DFT results

Q: What does r2SCAN meta-GGA give for the (1 1 0) AgCu₂Zn₃ surface (P4/mmm) (6.0 Å thick film) (remark: doubtful)?
A: The average DOS within approximately ±0.2 eV of the Fermi level is 0.311 states/eV per atom.

Task: estimate the optB88-vdW result for the (101̄0) LiYCu₂P₂ surface (P3̄m1) (6.8 Å thick film).
Answer: average DOS within approximately ±0.2 eV of the Fermi level 0.176 states/eV per atom

Task: estimate the SG4 result for Nb₆VPd (I4/mmm).
Answer: average DOS within approximately ±0.2 eV of the Fermi level 0.946 states/eV per atom

Q: What does optB88-vdW give for the (0001) Pd₃S₂ surface (R32) (10.3 Å thick film)?
A: The average DOS within approximately ±0.2 eV of the Fermi level is 0.546 states/eV per atom.

Task: estimate the WC result for 9R copper.
Answer: average DOS within approximately ±0.2 eV of the Fermi level 0.311 states/eV per atom and Fermi-surface average of vF 9.844 10⁵ m/s

Q: What does OFR2 give for CrRu₅Si₄ (P4/mmm) (remark: not the ground state)?
A: The average DOS within approximately ±0.2 eV of the Fermi level is 0.318 states/eV per atom and the maximum atom-resolved spin moment is 2.459 μ_B.

Q: What does DFT (PBEsol) give for the (1 1 0) Pt₅Ag surface (P4/mmm) (3.9 Å thick film)?
A: The average DOS within approximately ±0.2 eV of the Fermi level is 1.426 states/eV per atom.

Task: estimate the SOGGA result for ScAuIn (P6̄2m).
Answer: average DOS within approximately ±0.2 eV of the Fermi level 0.322 states/eV per atom

Q: What does r2SCAN meta-GGA give for the (0 0 1) AgInSn₃ surface (C2/m) (17.4 Å thick film)?
A: The average DOS within approximately ±0.2 eV of the Fermi level is 0.437 states/eV per atom.

Task: estimate the DFT (PBEsol) result for the (0 1 0) Rh₂CuAl₈ surface (C2/m) (20.4 Å thick film).
Answer: average DOS within approximately ±0.2 eV of the Fermi level 0.350 states/eV per atom

Q: What does DFT-LDA give for the (0001) Ga₃Bi surface (P6₃/mmc) (6.9 Å thick film) (remark: doubtful)?
A: The average DOS within approximately ±0.2 eV of the Fermi level is 0.506 states/eV per atom.

Task: estimate the DFT-LDA result for Ti₄InSnC₂ (P6̄m2).
Answer: average DOS within approximately ±0.2 eV of the Fermi level 0.387 states/eV per atom

Task: estimate the HSE06 hybrid DFT result for BaMgPtGe₂ (I4̄m2).
Answer: average DOS within approximately ±0.2 eV of the Fermi level 0.325 states/eV per atom

Q: What does DFT (PBEsol) give for the (0 1 0) Ba₂In surface (Pnma) (11.7 Å thick film)?
A: The average DOS within approximately ±0.2 eV of the Fermi level is 0.972 states/eV per atom.

Task: estimate the r2SCAN meta-GGA result for the (112̄0) Hf₂NiCu₃Ga₂ surface (P3m1) (6.2 Å thick film).
Answer: average DOS within approximately ±0.2 eV of the Fermi level 0.732 states/eV per atom

Q: What does r2SCAN meta-GGA give for the (1 0 0) Y₄CS₃ surface (I4/mmm) (5.4 Å thick film)?
A: The average DOS within approximately ±0.2 eV of the Fermi level is 0.376 states/eV per atom.

Q: What does vdW-DF3-opt2 give for In2Au2Sn (P-3m1)?
A: The average DOS within approximately ±0.2 eV of the Fermi level is 0.382 states/eV per atom.

Q: What does WC give for a (001) surface slab of ZrTiSi (about 7 Å thick, orientation given in the ordered crystal's axes, with hafnium in place of the outermost zirconium)?
A: The average DOS within approximately ±0.2 eV of the Fermi level is 1.008 states/eV per atom.

Task: estimate the DFT (PBEsol) result for the (0 0 1) Ba₂Au surface (Fd3̄m) (9.9 Å thick film).
Answer: average DOS within approximately ±0.2 eV of the Fermi level 0.943 states/eV per atom

Task: estimate the r2SCAN meta-GGA result for the (1 1 0) EuHg surface (Pm3̄m) (10.7 Å thick film) (remark: doubtful).
Answer: average DOS within approximately ±0.2 eV of the Fermi level 1.029 states/eV per atom

Q: What does HSEsol give for the (110) surface of MgIr8 (I4/mmm) (11.5 Å film)?
A: The average DOS within approximately ±0.2 eV of the Fermi level is 0.773 states/eV per atom.

Q: What does HISS give for the (1 1 0) MgCo₅Ga₄ surface (P4/mmm) (8.1 Å thick film)?
A: The average DOS within approximately ±0.2 eV of the Fermi level is 0.197 states/eV per atom and the degree of spin polarisation around EF is 8.63 %.

Task: estimate the DFT (PBEsol) result for the (1 0 0) Pd₅Au₂Te surface (I4/mmm) (10.2 Å thick film).
Answer: average DOS within approximately ±0.2 eV of the Fermi level 0.778 states/eV per atom

Task: estimate the HSE06 hybrid DFT result for Pd2Te3 (R-3c).
Answer: average DOS within approximately ±0.2 eV of the Fermi level 0.403 states/eV per atom

Task: estimate the HSEsol result for a (11-20) film of Hf3TiP4 (about 7 Å thick).
Answer: average DOS within approximately ±0.2 eV of the Fermi level 0.433 states/eV per atom

Q: What does DFT (PBEsol) give for the (1 0 0) Zr₄N₃ surface (I4/mmm) (4.5 Å thick film)?
A: The average DOS within approximately ±0.2 eV of the Fermi level is 0.439 states/eV per atom.

Q: What does r²SCAN+SOC give for the (0 0 1) Ta₈Pt surface (Fmmm) (20.5 Å thick film)?
A: The average DOS within approximately ±0.2 eV of the Fermi level is 0.911 states/eV per atom.

Task: estimate the WC result for the (1 0 0) BaPtNiAl₅ surface (Imm2) (6.2 Å thick film).
Answer: average DOS within approximately ±0.2 eV of the Fermi level 0.598 states/eV per atom

Q: What does MS-B86bl give for a (110) surface slab of HfFeRhAl (approximately 9 Å thick)?
A: The average DOS within approximately ±0.2 eV of the Fermi level is 0.433 states/eV per atom, the degree of spin polarisation around EF is -25.52 % and the maximum atom-resolved spin moment is 2.074 μ_B.

Q: What does r²SCAN+SOC give for the (100) surface of SrScSn (P4/nmm) (4.8 Å film)?
A: The average DOS within approximately ±0.2 eV of the Fermi level is 1.666 states/eV per atom.

Task: estimate the r2SCAN meta-GGA result for the (001) surface of Ti8Nb (I4/mmm) (8.0 Å film).
Answer: average DOS within approximately ±0.2 eV of the Fermi level 1.835 states/eV per atom

Task: estimate the r2SCAN meta-GGA result for the (1 0 0) Sc₃SnO surface (P4/mbm) (9.2 Å thick film).
Answer: average DOS within approximately ±0.2 eV of the Fermi level 1.089 states/eV per atom